Calculated properties

[DD-r²SCAN] α-quartz SiO2 in P3221, vacancy of Si next to interstitial H, net spin 0 μB at charge -1 and 1 μB at charge -2 (remark: one charge is never the lowest (negative U)): configuration coordinate displacement ΔQ for the -1/-2 transition = 7.20 amu^½ Å, max. atomic displacement, -1/-2 = 1.12 Å
[r²SCAN] amorphous multicomponent oxide with In, Ga and Zn cations in a mole ratio of 1:4:1, O atom (bonded to 3 Ga; 3.13 Å from the defect) at an O vacancy (charge 0; the missing O was bonded to 1 In and 2 Ga; nearest metals Ga at 1.8 Å, In at 1.8 Å, Ga at 2.6 Å, Ga at 3.3 Å and Ga at 3.3 Å) (remark: such values missed their lab check; a learned potential made the glass): ¹⁷O quadrupolar coupling constant C_Q = 3.69 MHz, quadrupolar asymmetry parameter η_Q = 0.66
[ωB97M-V/C-PCM//B3LYP-D4] breaking of the Al-As bond in a cluster model of AlAs, Al(OH)₂(H₂O)-AsH₂, on reaction with HCl in the aqueous phase, explicit solvation by 3 extra waters, 1 molar etchant in preassociated form, direct channel, not via an adduct (remark: this method missed its lab check; the metal has fewer neighbors than in many solids, so may react far more easily than its film; the metal may hold too few waters; ωB97M-V's barriers on metals are below measured ones): Gibbs free energy of activation ΔG‡ at 25 °C for the greatest climb from the reactants or any previously reached minimum (whether or not on the path) = 65.7 kJ/mol, log10 of the Eyring rate constant per bond (s⁻¹) at 25 °C and 1 M preassociated etchant = 1.3
[HSE] 4H-carborundum, pair made of a Be-on-Si substitution and a Cl-on-C substitution, global-minimum configuration found for each charge state (remark: not checked against measurements): transition level ε(0/-) measured from the VBM = 2.82 eV, dε(0/-1)/dP, referenced to the VBM = 7 meV/GPa, pressure coefficient of the depth of the (0/-1) charge transition level below the conduction band edge = -5 meV/GPa
[LDA on r²SCAN+rVV10 geometries] free-standing rutile (P42/mnm) TiO₂(110) slab with 4 cation layers, 2×1 cell (38 Å²), 1 O on each side, each exchanged for 2 Cl (remark: not checked against measurements): γ_surf (mean of both faces, relative to the crystal and free HCl and H2O at 0 K) = 0.38 J/m², ΔE per O → 2 Cl exchange vs. the bare slab (HCl in, H₂O out, negative if favorable) = -0.941 eV, absolute vacuum-level difference between the two surfaces = 0.00 eV
[r²SCAN+rVV10//rev-vdW-DF2] dissociation of adsorbed WOCl₄ into adsorbed WOCl₃ and Cl on H-covered, Si-terminated tetragonal WSi₂(112) (7.2 H nm⁻²), slab cell with a surface area of 1.24 nm² (remark: the same calculation in rev-vdW-DF2 missed its lab check on clean surfaces' barriers; the layer rearranges into a higher form than its reference, and a lower one may exist; the clean surface was searched harder than the layer; DFT didn't follow the whole path; the clean surface's value is doubtful; it binds differently on the clean surface): coverage-induced shift of the transition-state energy from its clean-surface value, both relative to the gas phase = 1.16 eV
[binary-encounter-Bethe (BEB) theory on G0W0 levels//ωB97X-D3(BJ)] gaseous HfCl2(NEtMe), name: dichloro(ethylmethylamido)hafnium (remark: not checked against measurements): electron-impact TICS at 50 eV = 22.0 Å², electron-impact TICS at 70 eV = 22.9 Å², electron-impact TICS at 100 eV = 22.0 Å², electron-impact TICS at 200 eV = 17.1 Å², electron-impact TICS at 500 eV = 9.90 Å², electron-impact TICS at 1000 eV = 5.97 Å²
[harmonic transition-state theory on r²SCAN+rVV10//rev-vdW-DF2] the reaction MoCl4* → MoCl3* + Cl* on Mo(321) precovered with 10.8 O per nm², 1.11 nm² cell (remark: the same calculation in rev-vdW-DF2 missed its lab check on clean surfaces' barriers; the layer rearranges into a higher form than its reference, and a lower one may exist; may be too fast, as any rise to the separated fragments isn't counted): log10 of the unblocked reaction probability per gas-surface encounter at 300 °C (no blocking by the layer) = 0.0
[r²SCAN] amorphous In-Ga-Zn oxide (In:Ga:Zn = 1:1:2), Zn atom (with a share of the trapped electrons; neighbours O at 1.93, 1.95 and 1.98 Å; nearest metal Ga at 2.47 Å; 1.49 Å from the defect) at an O vacancy (charge 0; the missing O was bonded to 2 Ga and 1 Zn; nearest metals Zn at 1.5 Å, Ga at 1.8 Å, Ga at 2.1 Å, Zn at 3.1 Å and Zn at 3.3 Å) (remark: such values missed their lab check; a learned potential made the glass; includes a lasting rearrangement of the glass; the sign means little, as η is near 1): ⁶⁷Zn NMR quadrupolar coupling parameter C_Q = 16.4 MHz, quadrupolar asymmetry parameter η_Q = 0.91
[r²SCAN+rVV10//rev-vdW-DF2] (CH₃)₂NNH₂ adsorbed at Ru(0001) with 1.9 nm⁻² of pre-adsorbed chd, 1.59 nm² cell, chd: 1,3-cyclohexadiene (remark: the same calculation in rev-vdW-DF2 missed its lab check on clean surfaces): adsorption energy ΔE_ads (exothermic negative) = -1.37 eV
[PBEsol ΔSCF on r²SCAN+rVV10 geometries] (100)-oriented Si₀.₅Ge₀.₅ in the 2×1 dimer reconstruction with one chemisorbed Cl at every dimer atom, surface Ge atom (bonded to Cl and Si, and to F and N of the adsorbate; 1.2 Å below the adsorbate-free surface's top heavy atom) beside reacted NF3 (split into FN (on Ge and Si), F (on Si) and F (on Ge)), 0.82 nm⁻² coverage (remark: one random arrangement of the alloy; a 3p hole stands in for the 3d one; other products may be lower): Ge 3d5/2 core-level binding energy (CLBE, from the surface's pre-adsorption vacuum level, aligned to one measured peak) = 36.55 eV, germanium 3d5/2 core-electron binding energy shift (ΔCEBE) from the same level in the substrate = 1.59 eV
[HISS] O interstitial near the amorphous ZrO₂/amorphous Al₂O₃ interface, a-Al₂O₃, 0.9 Å from interface 1, bonding 2 Al + 1 Zr (charge +2) / 3 Al (charge -2), E_F = E_v of a-ZrO₂, vs. the O₂ molecule (remark: one site in one model; the defect moves or rebonds away from this site; not checked against measurements): defect formation energy in charge state +2 = -3.29 eV, defect formation energy in charge state 0 = 0.05 eV
[RPBE//r²SCAN+rVV10] aminated monoclinic HfO2(001), with 3.8 bridging NH2 and 3.8 bridging OH per nm², reaction N-H* + AlMe3 → N-AlMe2* + CH4 (first ligand exchange), A_cell = 1.06 nm² (remark: not checked against measurements): energy change on reactant adsorption (adsorbed minus separated) = -0.13 eV, energy of reaction ΔE_r (reactants and products both separated) = -1.22 eV, E(separated products) − E(separated reactants) at the best site found = -1.31 eV, ΔE_rxn from separated reactants to products still adsorbed on the surface = -1.09 eV, desorption energy of the gas-phase product = -0.14 eV
[r²SCAN ΔSCF on r²SCAN+rVV10 geometries] bare monoclinic ZrO2(-111), surface O atom (bonded to 3 Zr, and to Zn of the adsorbate; 0.3 Å below the adsorbate-free surface's top heavy atom) beside the adsorbed product of the step ZnEt* → Zn* + Et* (earlier: ZnEt2 dissociates at its bond to Et), coverage 0.75 per nm² (remark: its lab check passed, but had no case like this; the product may have lower forms): O 1s core-level binding energy (CLBE, from the surface's pre-adsorption vacuum level, aligned to one measured peak) = 535.32 eV, oxygen 1s core-electron binding energy shift (ΔCEBE) from the same level in the substrate = 0.17 eV, O 1s BE shift from the substrate line (initial-state part only) = 0.13 eV, final-state contribution to the O 1s core-level shift relative to the substrate peak = 0.04 eV
[HSE06-D3(BJ) on r²SCAN+rVV10 geometries] one Cl atom on free-standing monolayer h-BN with a single N vacancy, the relaxed defect's two sides differ, and one is called the upper (remark: r2SCAN+rVV10 missed the one such barrier measured; the atom probably desorbs more easily than it passes; assumes that the spin changes freely; partly strain, at r2SCAN+rVV10's lattice constant): activation energy for crossing the sheet downward from its landing site = 5.31 eV, E_b (from below, from the landing site) = 5.31 eV
[HISS + one-dimensional multiphonon theory with HSE06 coupling] hexagonal boron nitride, B vacancy, total spin moment of 1 μB in the 0 charge state and 2 μB in the -1 charge state (remark: may be a broken-symmetry spin state; other routes probably dominate; such values missed their lab check badly, and real capture can be far faster): direct non-radiative multiphonon capture cross-section for holes at 300 K, defect initially in charge state -1 = 3.3e-24 cm²
[B3LYP-D4/C-PCM with no outer waters] monoanion [WO(C₆H₄O₂)₂(OH)]⁻ in water solution, distorted octahedral, singlet, ligand bound by 4 phenolic O; ligand, in any protonation state: catecholate: shortest bond length from W to the ligand's phenolic O = 1.970 Å, longest bond length from W to the ligand's phenolic O = 2.103 Å, bond length R(W–O_oxo) = 1.739 Å, W–OH bond length = 1.927 Å
[harmonic transition-state theory on r²SCAN+rVV10//rev-vdW-DF2] reaction MoCl₄* + H* → MoCl₃* + HCl* on Si-terminated Mo₃Si(110) precovered with 14.8 H per nm², slab cell with a surface area of 1.35 nm² (remark: the same calculation in rev-vdW-DF2 missed its lab check on clean surfaces' barriers; an adsorbed state may be short-lived; the layer rearranges into a higher form than its reference, and a lower one may exist; the barrier may be too low, as DFT didn't follow the whole path; only an estimate, as no saddle converged; may be too fast, as any rise to the separated fragments isn't counted): log10(k_f/s⁻¹) at 200 °C, per site at unit coverages = -17.6, log10(k_f/s⁻¹) at 300 °C, per site at unit coverages = -12.2, log10(k_f/s⁻¹) at 400 °C, per site at unit coverages = -8.4
[DD-r²SCAN] cubic scandium(III) oxide, pair made of a Mg-on-Sc substitution and an O vacancy, global-minimum configuration found for each charge state (remark: not checked against measurements): algebraically smallest eigenvalue of P_ij, the elastic dipole tensor, in the -1 charge state with E_F at the valence-band edge (positive if the crystal expands) = -1.9 eV, median eigenvalue of P_ij for q = -1 and E_F = E_v (positive = lattice expansion) = -0.7 eV, P_max(q = -1, E_F = E_VBM), largest eigenvalue of the elastic dipole tensor (positive = expansion) = -0.1 eV
[r²SCAN+rVV10 on rev-vdW-DF2 geometries] pristine Al(111), ordered monolayer of the alcohol C12H26O (R-OH → RO* + ½ H2, R = dodecyl), molecules packed at 3.63 per nm², 1 to a cell (remark: not checked against measurements; a thicker slab binds a little more weakly): average reaction energy per adsorbate (uncoated surface and gas as reference, negative = favourable) = -1.94 eV
[r²SCAN ΔSCF on r²SCAN+rVV10 geometries] bare (100)-oriented germanium surface with asymmetric dimers in a primitive (2×2) pattern, C atom (in C9H17N2Zr; bonded to H, 2 C and Zr; one of 5 alike) of the adsorbed product of the step ZrCp(NMe2)3 → Zr(C5H5)(NMe2)2* + NMe2*, 0.78 nm⁻² coverage (remark: not checked against measurements; the product may have lower forms; less sure, as electrons probably drifted into a level that the hole pulls down): C 1s CLS vs. gaseous ZrCp(NMe2)3 (C bonded to H, 2 C and Zr) = 0.12 eV, final-state (screening) part of the C 1s shift (relative to C bonded to H, 2 C and Zr in gaseous ZrCp(NMe2)3) = -1.52 eV
[G₀W₀@r²SCAN + r²SCAN+rVV10 relaxation energies] ordered GeSe₀.₂₅S₀.₇₅ in P-1, triclinic, interstitial Ta atom, ordered alloy (remark: a lower state may be missing; spin-orbit coupling matters here, and is left out; less sure for a partly filled d or f shell; a charge may not be stable; an unsure finite-size correction; not converged with the cell's size; not checked against measurements): transition level ε(5+/4+) measured from the VBM = 0.14 eV
[DD-PBE0 on HSE06 geometries] gallium(III) nitride, pair made of a Ca-on-Ga substitution and a Mn-on-Ga substitution, q = -1, S = 2, approx. Cs point group: sum of Ca atomic spin populations = 0.00 electrons, sum of Ga atomic spin populations = 0.11 electrons, sum of Mn atomic spin populations = 3.73 electrons, sum of N atomic spin populations = 0.15 electrons
[PBEsol ΔSCF on r²SCAN+rVV10 geometries] pristine Rh(111), surface Rh atom (bonded to H and 9 Rh; level with the adsorbate-free surface's top heavy atom; one of 2 alike) beside reacted MeSH (split into CH3S (on Rh) and H (on Rh)), 1.01 nm⁻² coverage (remark: its lab check passed, but had no case like this; other products may be lower): BE(Rh 3d5/2) relative to the Fermi edge with single-line experimental calibration = 306.81 eV, rhodium 3d5/2 core-electron binding energy shift (ΔCEBE) from the same level in the substrate = -0.41 eV